r2SCAN+D3(BJ) predicts that a 2D sheet of trigonal HfZrTaS6 (P312, #149) (2 layers) has a mean distance to the nearest neighbour of 2.489 Å, a height between the outermost atoms of 8.844 Å and a mean spacing of the layers of 5.892 Å.
DFT (PBEsol) predicts that a (001)-oriented film of VMo11 (about 13 Å thick ({110} on the underlying cubic axes), with W for the outermost Mo) has a mean distance to the nearest neighbour of 2.651 Å, a height between the outermost atoms of 10.91 Å and a distance from a replaced site to the nearest atom of the rest of the film of 2.620 Å.
r2SCAN meta-GGA gives a monoclinic Fe5Sn(100) slab (C2/m, #12) (14.3 Å film) a mean distance to the nearest neighbour of 2.459 Å, a distance between the film's outermost nuclei of 13.12 Å and a shortest distance between two atoms of 2.310 Å.
DFT (PBEsol) gives a trigonal MgIn6Sn2(0001) slab (P-3m1, #164) (9.9 Å film) a mean distance to the nearest neighbour of 3.061 Å, a distance between the film's outermost nuclei of 7.845 Å and a shortest distance between two atoms of 3.047 Å.
r2SCAN meta-GGA gives a monoclinic Ca2Pd3Sb2(100) slab (C2/m, #12) (5.0 Å film) a mean distance to the nearest neighbour of 2.806 Å, a distance between the film's outermost nuclei of 3.191 Å and a shortest distance between two atoms of 2.670 Å.
DFT (PBEsol) predicts that the (010) surface of Ag5F6 (C2/m) (14.6 Å film) has a mean distance to the nearest neighbour of 2.215 Å, a distance between the film's outermost nuclei of 13.02 Å and a shortest distance between two atoms of 2.054 Å.
r2SCAN meta-GGA predicts that a trigonal AuIn2SnBi(11-20) slab (P3m1, #156) (4.5 Å film) has a mean distance to the nearest neighbour of 2.888 Å, a distance between the film's outermost nuclei of 3.394 Å and a shortest distance between two atoms of 2.744 Å.
HSE06 hybrid DFT predicts that a monoclinic Li3Ba2NbN4(001) slab (C2/c, #15) (14.3 Å film) has a mean distance to the nearest neighbour of 2.103 Å, a distance between the film's outermost nuclei of 13.14 Å and a shortest distance between two atoms of 1.851 Å.
r2SCAN meta-GGA gives the (10-10) surface of Y3Ir2AgIn3 (P-62m) (13.1 Å film) a mean distance to the nearest neighbour of 2.809 Å, a distance between the film's outermost nuclei of 11.78 Å and a shortest distance between two atoms of 2.725 Å.
r2SCAN meta-GGA gives a rhombohedral TiTaCN(11-20) slab (R3m, #160) (9.2 Å film) a mean distance to the nearest neighbour of 2.091 Å, a distance between the film's outermost nuclei of 7.780 Å and a shortest distance between two atoms of 2.004 Å.
DFT (PBEsol) predicts that a tetragonal GdCo2B2C(100) slab (I4/mmm, #139) (5.3 Å film) has a mean distance to the nearest neighbour of 1.819 Å, a distance between the film's outermost nuclei of 3.763 Å and a shortest distance between two atoms of 1.461 Å.
HSE06 hybrid DFT predicts that a rhombohedral LaTlSSe(11-20) slab (R3m, #160) (10.7 Å film) has a mean distance to the nearest neighbour of 2.871 Å, a distance between the film's outermost nuclei of 8.668 Å and a shortest distance between two atoms of 2.682 Å.
r2SCAN meta-GGA gives a tetragonal HfAg3(100) slab (P4/nmm, #129) (6.4 Å film) a mean distance to the nearest neighbour of 2.839 Å, a distance between the film's outermost nuclei of 5.297 Å and a shortest distance between two atoms of 2.779 Å.
r2SCAN meta-GGA predicts that an orthorhombic ordered LaGa0.5Al2.5(010) slab (Amm2, #38) (16.5 Å film) has a mean distance to the nearest neighbour of 2.841 Å, a distance between the film's outermost nuclei of 16.03 Å and a shortest distance between two atoms of 2.705 Å.
HSE06 hybrid DFT predicts that an α-calcium fluoride(311) slab (21.2 Å film) has a mean distance to the nearest neighbour of 2.293 Å, a distance between the film's outermost nuclei of 20.48 Å and a shortest distance between two atoms of 2.107 Å.
r2SCAN meta-GGA gives a tetragonal V3Cu2(001) slab (I4/mmm, #139) (20.6 Å film) a mean distance to the nearest neighbour of 2.527 Å, a distance between the film's outermost nuclei of 19.46 Å and a shortest distance between two atoms of 2.481 Å.
HSE06 hybrid DFT predicts that a tetragonal NaLiSeO4(100) slab (I-4, #82) (13.2 Å film) has a mean distance to the nearest neighbour of 1.773 Å, a distance between the film's outermost nuclei of 12.53 Å and a shortest distance between two atoms of 1.622 Å.
r2SCAN meta-GGA gives a 2D sheet of Pt3S2Te3Se a mean distance to the nearest neighbour of 2.501 Å, a height between the outermost atoms of 3.308 Å, a lattice constant a of 3.771 Å, a lattice constant b of 19.52 Å, a mean distance from Se to its 3 nearest neighbours of 2.543 Å and a mean distance from Te to its 3 nearest neighbours of 2.665 Å.
r2SCAN meta-GGA predicts that a tetragonal ordered Sr3In0.5Al0.5(100) slab (I4/mmm, #139) (11.4 Å film) has a mean distance to the nearest neighbour of 3.567 Å, a distance between the film's outermost nuclei of 8.892 Å and a shortest distance between two atoms of 3.346 Å.
r2SCAN meta-GGA predicts that a rhombohedral Mn3C2(0001) slab (R-3c, #167) (8.8 Å film) has a mean distance to the nearest neighbour of 1.917 Å, a distance between the film's outermost nuclei of 8.324 Å and a shortest distance between two atoms of 1.851 Å.
r2SCAN meta-GGA gives a trigonal Pd2SnSe3(0001) slab (P-3m1, #164) (5.0 Å film) a mean distance to the nearest neighbour of 2.543 Å, a distance between the film's outermost nuclei of 3.207 Å and a shortest distance between two atoms of 2.505 Å.
r2SCAN meta-GGA predicts that a tetragonal TiAuAl(100) slab (I4mm, #107) (8.8 Å film) has a mean distance to the nearest neighbour of 2.655 Å, a distance between the film's outermost nuclei of 7.220 Å and a shortest distance between two atoms of 2.624 Å.
r2SCAN meta-GGA gives an orthorhombic LaRuIn4(001) slab (Pmma, #51) (14.8 Å film) a mean distance to the nearest neighbour of 2.830 Å, a distance between the film's outermost nuclei of 12.78 Å and a shortest distance between two atoms of 2.615 Å.
DFT (PBEsol) predicts that the (11-20) surface of SrPdGa2 (R-3m) (10.8 Å film) has a mean distance to the nearest neighbour of 2.692 Å, a distance between the film's outermost nuclei of 8.874 Å and a shortest distance between two atoms of 2.487 Å.